Calculated properties

| crystal | symmetry | system | experiment | method | result |
|---|---|---|---|---|---|
| VO2(B) | C2/m, no. 12 | - | - | RPBE | density of states within about 0.4 eV of the Fermi level 0.403 states/eV per atom; spin polarisation near the Fermi level 95.67 %; largest spin moment on one atom 1.194 μB |
| alpha-Ti | P63/mmc | -2.4% biaxial strain in the (0001) plane | - | DFT (PBE) | density of states within about 0.2 eV of the Fermi level 1.075 states/eV per atom; mean Fermi velocity 2.680 10⁵ m/s; energy relative to the unstrained cell 13.45 meV/atom; mean in-plane stress, positive in tension -5.173 GPa |
| InAgSi2O6 | I-42m, no. 121 | - | - | MACE-MPA-0 (machine-learned potential) | volume 9.6 Å³ per atom |
| Sn5S7Se3 | P3m1 | P3m1 order with 30% unlike pairs | - | PBE+D3(BJ) | volume 23.3 Å³ per atom |
| Ta5WC2N4 | Cm, no. 8 | - | - | DFT (LDA) | density of states within about 0.4 eV of the Fermi level 0.149 states/eV per atom |
| wurtzite ZnO | P63mc, no. 186 | - | shear modulus 46.3 GPa (wurtzite, single crystal, 298 K, Hill average from single-crystal constants, ultrasonic pulse), Young's modulus 127 GPa, C11 210 GPa (single crystal), C12 121 GPa (wurtzite), C13 106.1 GPa (wurtzite, 298 K) | DFT (LDA) | shear modulus (Hill average) 40.30 GPa; Young's modulus (Hill average) 111.4 GPa; elastic constant C11 214.3 GPa; elastic constant C12 135.9 GPa; elastic constant C13 122.3 GPa |
| ordered Sn0.25Si0.25Ge0.5 | I-42d, no. 122 | +1.5% (001) biaxial strain | - | DFT (PBEsol) | strain normal to the (001) plane -1.282 % |
| ZrTa4C5 | R-3m | -3% biaxial strain in the (0001) plane | - | DFT (PBEsol) | lattice constant a 3.072 Å; lattice constant c 39.72 Å; density 13.43 g/cm³; mean distance to the nearest neighbour 2.201 Å; shortest distance from C to its first shell of neighbours 2.182 Å; longest distance from C to its first shell of neighbours 2.280 Å |